Computed values

isolated S adatom on an unsupported hBN monolayer was studied in HSE06 hybrid DFT (remark: such sites, shapes and spins missed their lab check), where its net spin polarization N_↑ − N_↓ in the +1 charge state equals 1 μ_B, its shortest S–N bond length, charge state +1 equals 1.78 Å, its Bader charge on S (q = +1) equals 0.37 e, its net spin polarization N_↑ − N_↓ in the 0 charge state equals 0.0 μ_B, its shortest S–N bond length, charge state 0 equals 1.87 Å and its Bader charge on S (q = 0) equals -0.23 e.

Within transition-state theory on r²SCAN+rVV10, the reaction Mo(CO)5* + H2 → Mo(CO)4(H2)* + CO on amorphous TiO2 (4.1 OH/nm²) after the reaction Mo(CO)6 → Mo(CO)5* + CO (1.46 nm² cell, gas at 10 Pa) (remark: not checked against measurements; one patch of a glass that a learned potential made; the ligand could probably leave far faster unaided) is found to have a log10 of the net turnover frequency in s⁻¹ at 150 °C, neglecting competing reactions of -7.2, a log10 of the net turnover frequency in s⁻¹ at 250 °C, neglecting competing reactions of -4.6, a log10 of the net turnover frequency in s⁻¹ at 350 °C, neglecting competing reactions of -2.8 and a log10 of the net turnover frequency in s⁻¹ at 450 °C, neglecting competing reactions of -1.5.

Within r²SCAN+SOC + Boltzmann transport with a constant mean free path, 1T-NiTe2 (P-3m1) (r2SCAN structure) (remark: the same calculation in r2SCAN missed its lab check; without dispersion, so weakly bound layers or chains may lie too far apart) is found to have a Hall carrier concentration n_H at 295 K (from the magnitude of the mean R_H) of 2.11 ×10²² cm⁻³ and a ratio of Hall mobility to mean free path (in nm) at 295 K of 1.92 cm² V⁻¹ s⁻¹.

Within HSE06 hybrid DFT, In on Ge's site in GeSi3 (P-4m2) (an ordered alloy) is found to have a d_min(In–Si), q = 0 of 2.51 Å, an In off-site displacement, q = 0 of 0.04 Å, a d_min(In–Si), q = -1 of 2.52 Å and an In off-site displacement, q = -1 of 0.00 Å.

Within ωB97M-V//ωB97X-D3(BJ), gaseous SnMeCl (name: chloro(methyl)tin) (remark: not checked against measurements) is found to have a vertical ionization energy of 8.82 eV, an adiabatic ionization energy (AIE) of 8.55 eV, an EA_v of 1.01 eV, an adiabatic electron affinity of 1.17 eV and a vertical detachment energy (VDE) of the anion of 1.26 eV.

An O atom (bonded to 1 In, 1 Ga and 1 Zn at 1.81 to 2.25 Å) in amorphous In-Ga-Zn oxide (In:Ga:Zn = 1:2:1) (defect-free, quenched sample 3) was studied in r2SCAN meta-GGA (remark: such values missed their lab check; a learned potential made the glass; the sign means little, as η is near 1), where its ¹⁷O QCC (C_Q) equals 4.22 MHz and its asymmetry parameter η of the electric field gradient tensor equals 0.99.

the gas-phase dissociative ionization e⁻ + TaCl4I → TaCl3I + Cl⁺ + 2 e⁻ was studied in CCSD(T)//ωB97X-D3(BJ) (remark: not checked against measurements), where its 0 K thermochemical threshold energy equals 16.45 eV.

the gas-phase dissociative ionization e⁻ + ScCl2(NHMe) → ScCl2⁺ + NHMe + 2 e⁻ was studied in ωB97M-V//ωB97X-D3(BJ) (remark: not checked against measurements), where its 0 K thermochemical threshold energy equals 11.21 eV.

Within r2SCAN meta-GGA, Mo substitution for Si at the (114)[1-10] symmetric tilt GB in C11b-type MoSi2 (one antisite atom per 0.81 nm²) (remark: not checked against measurements; the fracture surfaces are metastable; the host has moments that may be an artifact) is found to have a ΔW_sep per antisite atom (Rice-Wang, negative for embrittlement), antisite atom in its lowest-energy site on either fracture surface of 0.61 eV, an areal change in work of separation, antisite atom at its most stable site on either fracture surface of 0.12 J m⁻² and an antisite segregation energy to the free surface relative to a substitutional site in bulk MoSi2, most stable site on either fracture surface (negative if bound) of -2.55 eV.

A copper substitutional on titanium in tausonite (SrTiO3) was studied in HSE06 hybrid DFT (remark: this charge state isn't settled), where its d_min(Cu–O), q = -2 equals 1.98 Å, its Cu off-site displacement, q = -2 equals 0.00 Å, its d_min(Cu–O), q = -3 equals 2.07 Å and its Cu off-site displacement, q = -3 equals 0.06 Å.

F at a Σ = 5 (001) twist boundary in fcc Rh (one solute atom per 0.72 nm²) was studied in r2SCAN meta-GGA (remark: only its sign was checked against measurements), where its Rice-Wang change in work of separation per solute atom, solute left in its as-cleaved position (negative if embrittling) equals -2.09 eV and its change in the Griffith work of interfacial separation due to the solute (solute left at the site where cleavage finds it) equals -0.46 J m⁻².

The reaction Ta-O-H* + Hf(NMe2)4 → Ta-O-Hf(NMe2)3* + HNMe2 (next cycle's ligand exchange; following O-H* + TaCl5 → O-TaCl4* + HCl and then O-TaCl4* + H2O → O-TaCl3(OH)* + HCl and then O-TaCl3(OH)* + H2O → O-TaCl2(OH)2* + HCl and then O-TaCl2(OH)2* + H2O → O-TaCl(OH)3* + HCl and then O-TaCl(OH)3* + H2O → O-Ta(OH)4* + HCl; the grafted Ta is bonded to one O and one OH of the surface) on α-cristobalite SiO2(101) with 4.9 single silanols per nm² (1.63 nm² cell) was studied in HSE06-D3(BJ)//r²SCAN+rVV10 (remark: not checked against measurements), where its energy of the separated products relative to the separated reactants equals -1.74 eV, its energy change from separated reactants to products still adsorbed on the surface equals -2.46 eV and its desorption energy of the gaseous product equals 0.72 eV.

the gas-phase ion-pair formation e⁻ + ZnCl2(OMe2) → ZnCl(OMe2)⁺ + Cl⁻ + e⁻ was studied in ωB97M-V//ωB97X-D3(BJ) (remark: not checked against measurements), where its 0 K thermochemical threshold energy equals 7.35 eV.

Within HSE06 ΔSCF on r²SCAN geometries, the nearest metal to an H on metal at an O vacancy holding two H (charge 0) in amorphous Ga-Zn mixed oxide with a molar Ga-to-Zn ratio of 2:1 (remark: not checked against measurements; a learned potential made the glass) is found to have a site-averaged Ga 2p CLS (4 Ga sites, site BE minus mean Ga BE in the defect-free film) of 0.15 eV, a Ga 2p BE shift vs. the defect-free film's Ga mean (lowest of 4 Ga sites) of 0.06 eV, a Ga 2p core-level binding energy shift relative to the Ga average in the defect-free film (maximum over 4 sites where the atom is Ga) of 0.37 eV and a site-to-site variation (1σ) in the Ga 2p core-level shift across the 4 sites where the atom in question is Ga of 0.15 eV.

Within HSE06 hybrid DFT, OsO2 (P42/mnm) (r2SCAN structure) is found to have an average carrier speed at the Fermi level of 6.08 ×10⁵ m/s.

Within r2SCAN meta-GGA, a Zn atom (bonded to 4 O; to 5 O without the defect; 2.42 Å from the defect) at an O vacancy (charge 0; the missing O was bonded to 2 In and 2 Zn; nearest metals In at 1.8 Å, In at 2.2 Å, Zn at 2.4 Å, Zn at 3.0 Å and Zn at 3.4 Å) in amorphous oxide with a metal composition of In:Ga:Zn = 1:1:4 (remark: such values missed their lab check; a learned potential made the glass; it may ionize in a larger cell; the sign means little, as η is near 1) is found to have a ⁶⁷Zn quadrupole coupling constant (C_Q) of -13.7 MHz and an asymmetry parameter η of the electric field gradient tensor of 0.91.

Within r²SCAN+SOC, La2Zn3Ge6 (Cmcm) (r2SCAN structure, axes c < a < b) is found to have a ρ₀λ product along a (constant mean free path approximation) of 33.1 ×10⁻¹⁶ Ω m², a resistivity–mean free path product for transport along b, constant-λ approximation of 101 ×10⁻¹⁶ Ω m², a resistivity–mean free path product for transport along c, constant-λ approximation of 33.2 ×10⁻¹⁶ Ω m² and a ρ_0λ from the directionally averaged conductivity in the constant-mean-free-path approximation of 42.7 ×10⁻¹⁶ Ω m².

An O atom (bonded to 2 In and 2 Zn at 2.03 to 2.16 Å) in low-density a-InGaZnO4 model with ρ = 5.24 g·cm⁻³ (defect-free, quenched sample 2) was studied in r2SCAN meta-GGA (remark: such values missed their lab check; a learned potential made the glass; the sign means little, as η is near 1), where its ¹⁷O QCC (C_Q) equals 2.23 MHz and its asymmetry parameter η of the electric field gradient tensor equals 0.92.

gaseous Ti(NH2)2(NMe2)2 (name: diamidobis(dimethylamido)titanium) was studied in binary-encounter-Bethe (BEB) theory on Hartree-Fock orbitals with an ωB97M-V threshold (remark: not checked against measurements; Hartree-Fock's electronic state may differ from DFT's), where its Maxwell-averaged electron ionisation rate coefficient ⟨σv⟩ at T_e = 2 eV equals 8.4e-16 m³/s, its Maxwell-averaged electron ionisation rate coefficient ⟨σv⟩ at T_e = 3 eV equals 5.6e-15 m³/s, its Maxwell-averaged electron ionisation rate coefficient ⟨σv⟩ at T_e = 5 eV equals 3.3e-14 m³/s and its Maxwell-averaged electron ionisation rate coefficient ⟨σv⟩ at T_e = 10 eV equals 1.7e-13 m³/s.

ScRuSi (Pnma) was studied in LAK (remark: not checked against measurements), where its ballistic-limit conductance per cross-sectional area, current crossing the (001) plane equals 0.546 ×10¹⁵ S/m², its ballistic-limit conductance per cross-sectional area, current crossing the (100) plane equals 0.393 ×10¹⁵ S/m², its ballistic-limit conductance per cross-sectional area, current crossing the (010) plane equals 0.655 ×10¹⁵ S/m², its ballistic-limit conductance per cross-sectional area, current crossing the (110) plane equals 0.592 ×10¹⁵ S/m², its ballistic-limit conductance per cross-sectional area, current crossing the (101) plane equals 0.484 ×10¹⁵ S/m² and its ballistic-limit conductance per cross-sectional area, current crossing the (011) plane equals 0.650 ×10¹⁵ S/m².

Interstitial As in diamond-cubic Ge (Fd-3m) (charge -1) was studied in r2SCAN meta-GGA (remark: rough, as an atom is too loosely held to be harmonic), where its As–Ge bond-stretching force constant (2 nearest Ge neighbours) equals 8.4 eV/Å², its As–Ge stretching force constant for the 3rd nearest Ge atom equals 8.0 eV/Å², its As–Ge stretching force constant for the 4th nearest Ge atom equals 1.1 eV/Å², its As–Ge stretching force constant for the 5th nearest Ge atom equals 1.2 eV/Å² and its As–Ge stretching force constant for the 6th nearest Ge atom equals 1.5 eV/Å².

B2 HfRu (Pm-3m) (r2SCAN structure) was studied in r²SCAN + Boltzmann transport with a constant mean free path (remark: not checked against measurements), where its orbital contribution to the transverse MR ratio (3-axis avg., B·λ = 100 T·nm) equals 1.1 %, its orbital contribution to the transverse MR ratio (3-axis avg., B·λ = 1000 T·nm) equals 44 %, its orbital Δρ_∥/ρ_0 averaged over three axes at Bℓ = 100 T·nm equals 0.061 % and its orbital Δρ_∥/ρ_0 averaged over three axes at Bℓ = 1000 T·nm equals 0.99 %.

Within HSE06-D3(BJ)//r²SCAN+rVV10, the reaction SnH2* → Sn* + H2(g) (elimination from an adsorbed fragment; the group's H leaves with one of its own H atoms) bridging neighbouring atoms of two dimers in one row (Ge and Ge) on otherwise clean 1 ML Ge/Si(001)-(2×1) (2.36 nm² cell) (remark: not checked against measurements; the surface rearranged as it relaxed) is found to have a desorption energy of the gaseous product of 0.12 eV.

Tantalum on a lattice site in Si (in its lowest form at each charge) was studied in DD-r²SCAN, where its minimum principal component of the elastic dipole tensor for q = 0 (positive = expansive) equals 5.2 eV, its middle principal value of the elastic dipole tensor P_ij at q = 0 (positive = expands the crystal) equals 5.2 eV and its largest eigenvalue of the defect force-dipole tensor at charge 0 (positive when the defect expands the lattice) equals 8.5 eV.

The reaction C2H3O2* + H2 → AcOH + H* at a full inhibitor layer of acetic acid (bound by AcOH + OH* → C2H3O2* + H2O; 4.5 per nm²) on hydroxylated (-111) surface of monoclinic ZrO2, with 4.5 bridging OH groups per nm² (1.33 nm² cell, gas at 10 Pa) was studied in transition-state theory on optB88-vdW//r²SCAN+rVV10 (remark: r2SCAN+rVV10 missed its lab check on layers' densities and losses; an unconfirmed saddle; with estimated vibrations), where its Arrhenius activation energy E_a with the adsorbed state as initial state, T = 250 °C equals 1.15 eV, its common logarithm of the forward reaction rate coefficient (per second, from the adsorbed state) at 250 °C equals 1.8 and its log10 of the reactive sticking probability at 250 °C equals -20.4.

the gas-phase reaction GaMe2(OiPr) + HF → GaMeF(OiPr) + CH4 was studied in transition-state theory on r²SCAN-D4//PBE0-D3(BJ) (remark: not checked against measurements; the barrier from the reactants' complex may be much higher), where its lg(k′/s⁻¹) at 200 °C and 100 Pa coreactant partial pressure, pseudo-first-order equals 0.8, its lg(k′/s⁻¹) at 300 °C and 100 Pa coreactant partial pressure, pseudo-first-order equals 1.1 and its lg(k′/s⁻¹) at 400 °C and 100 Pa coreactant partial pressure, pseudo-first-order equals 1.3.

Within rev-vdW-DF2, AlH(N(CH3)3) adsorbed on Al-terminated RuAl(100) (remark: this method missed its lab check) is found to have a ΔE_form (ref. Al(s), CH4(g), NH3(g), H2(g)) of 2.20 eV.

The etch reaction ZnF2(s) + 2 HBr(g) → ZnBr2(g) + 2 HF(g) of ZnF2 bulk (P42/mnm) was studied in RPBE//r²SCAN+rVV10 (remark: only r2SCAN+rVV10 has a lab check's verdict), where its ΔE_overall per atom removed equals -0.28 eV.

Within DD-r²SCAN, the aluminum–vacancy pair in C (Fd-3m) (in its lowest form at each charge) is found to have a lowest principal elastic dipole moment at charge -1 and E_F = E_v (positive sign: defect expands the lattice) of -9.9 eV, an intermediate principal value of the elastic dipole tensor (positive = expansive) for charge state -1, Fermi level at the VBM of 26.4 eV and a maximum eigenvalue of the elastic dipole tensor P_ij for q = -1 and E_F = E_VBM (positive = expansive) of 26.4 eV.

Within harmonic transition-state theory on RPBE//rev-vdW-DF2, the elementary step CH2CH(CH)O* + * → CHCH(CH)O* + H* on Ir(211) is found to have a decadic logarithm of the forward rate coefficient in s⁻¹ at 200 °C of 9.7, a decadic logarithm of the forward rate coefficient in s⁻¹ at 300 °C of 10.4, a decadic logarithm of the forward rate coefficient in s⁻¹ at 400 °C of 10.8 and a common logarithm of the rate constant of the back reaction in s⁻¹ per site, at 300 °C and unit coverages of 5.3.

Within ωB97M-V//ωB97X-D3(BJ), the gas-phase dissociative electron attachment e⁻ + SnCl3(OCH2CF3) → SnCl2(OCH2CF3) + Cl⁻ (remark: not checked against measurements) is found to have a 0 K thermochemical threshold energy of -0.04 eV.

the gas-phase dissociative ionization e⁻ + SiH3(NsBu2) → SiH3⁺ + NsBu2 + 2 e⁻ was studied in ωB97M-V//ωB97X-D3(BJ) (remark: not checked against measurements), where its 0 K thermochemical threshold energy equals 11.72 eV.